DFT results

compound & space group & system & theory & remark & result \\
\hline
rhombohedral β-CuCNS & - & Cu-site Co, Co doping level: 25% & PBEsol+SOC & - & total spin magnetic moment of the cell 1.998 μ_B; maximum site-projected spin moment 1.615 μ_B; magnitude of the largest atomic orbital magnetic moment 0.167 μ_B \\
MnS & Cmc21 & Cl substituting for S, 1 in 16 & DFT (r2SCAN) & doubtful & total spin magnetic moment of the cell 0.163 μ_B; maximum site-projected spin moment 4.181 μ_B \\
β-Cu₃V₂O₈ & - & vanadium-site W, 1/4 substitution & TASK & not the ground state & total spin magnetic moment of the cell 5 μ_B; maximum site-projected spin moment 0.611 μ_B \\
geikielite (MgTiO3) & R-3 & Cu substituting for Ti, 25% Cu & AK13 & - & total spin magnetic moment of the cell 1 μ_B; maximum site-projected spin moment 0.454 μ_B \\
Na₃Ca₃AlP₄ & P6₃mc & P-site Si (4-fold site), 1/16 substitution & DFT (PBEsol) & doubtful: the moment doesn't fit the electron count, so bands are partly filled on this k-mesh & total spin magnetic moment of the cell 0.889 μ_B; maximum site-projected spin moment 0.210 μ_B \\
Li₂MgBr₄ & Cmmm & Mg-site Bi, 1/8 substitution & r2SCAN+D3(BJ)-ATM & - & total spin magnetic moment of the cell 1 μ_B \\
MgCd₂SeTe₂ & P3m1 & neutral H at an interstitial site, 36-atom host supercell & SCAN+rVV10 & doubtful: the moment doesn't fit the electron count, so bands are partly filled on this k-mesh & total spin magnetic moment of the cell 0.778 μ_B; maximum site-projected spin moment 0.176 μ_B \\
orthorhombic BaSi2 & Pnma & Ag substituting for Si (site 2 of 3), 1 in 16 & DFT (r2SCAN) & - & total spin magnetic moment of the cell 1 μ_B; maximum site-projected spin moment 0.100 μ_B \\
Ga3Al3P4As2 & Cm & neutral Ga vacancy (site 3 of 3), 36-atom cell & TM & doubtful: the moment doesn't fit the electron count, so bands are partly filled on this k-mesh & total spin magnetic moment of the cell 1.115 μ_B; maximum site-projected spin moment 0.229 μ_B \\
cubic ZnS & - & Zn-site Sc, 1/27 substitution & r2SCAN+D3(BJ)-ATM & doubtful: the moment doesn't fit the electron count, so bands are partly filled on this k-mesh & total spin magnetic moment of the cell 0.750 μ_B; maximum site-projected spin moment 0.439 μ_B \\
chalcopyrite AgAlS₂ & - & Ag-site Re, 1/8 substitution & optB86b-vdW & - & total spin magnetic moment of the cell 1.999 μ_B; maximum site-projected spin moment 1.265 μ_B \\
Mg₃MoN₄ & C2/m & neutral N monovacancy (site 2 of 3), 48-atom host supercell & r2SCAN+D3(BJ)-ATM & - & total spin magnetic moment of the cell 1 μ_B \\
perovskite CaTiO₃ & Pnma & Ti-site Ta, Ta doping level: 25% & PBEsol+U & doubtful & total spin magnetic moment of the cell 0.314 μ_B; maximum site-projected spin moment 0.091 μ_B \\
MoSTe & Pnma & S-site N, 1/8 substitution & optB86b-vdW & doubtful & total spin magnetic moment of the cell 0.313 μ_B; maximum site-projected spin moment 0.056 μ_B \\
Ag₅InF₈ & I-4 & neutral Ag monovacancy (4-fold site), 28-atom host supercell & DFT (PBEsol) & - & total spin magnetic moment of the cell 1 μ_B; maximum site-projected spin moment 0.428 μ_B \\
hexagonal Ni₃In & - & Ni-site Ag, Ag doping level: 8.33% & DFT (r2SCAN) & doubtful & total spin magnetic moment of the cell 2.638 μ_B \\